Computed values

Compound & Space group & Method & Energy of formation [eV/atom] \\
\hline
Gd3CoAlS7 & P63 & DFT-r2SCAN & -1.8 \\
LiBaBiCl6 & P312 & r2SCAN+rVV10 & -2.0 \\
Ti6NbZn5 & Cmmm & DFT-r2SCAN & -0.2 \\
Rb2KBi2Cl9 & P321 & r2SCAN+rVV10 & -1.7 \\
Cs2PbBi & Pbcm & r2SCAN+rVV10 & -0.5 \\
Sr2Ni4SnAs3 & P-4m2 & DFT-r2SCAN & -0.6 \\
Sr2CoCmO6 & P-1 & r2SCAN+U & -2.5 \\
ScMgPt2 & Cmmm & DFT-r2SCAN & -1.1 \\
Cs2Ge3I8 & C2/m & r2SCAN+rVV10 & -0.7 \\
BaMnCl6 & C2/c & r2SCAN+U+rVV10 & -1.7 \\
Y2Pt4Ga3Si & P-4m2 & DFT-r2SCAN & -1.1 \\
MnP3O9 (manganese(III) metaphosphate) & P-1 & r2SCAN+U & -2.3 \\
SrIrAgGe & P4/nmm & DFT-r2SCAN & -0.5 \\
ThMn12-type ZrFe12 & I4/mmm & DFT-r2SCAN & 0.0 \\
Ag6Al & I4/mmm & DFT-r2SCAN & 0.0 \\
Li2CaPbBr6 & R3 & r2SCAN+rVV10 & -1.7 \\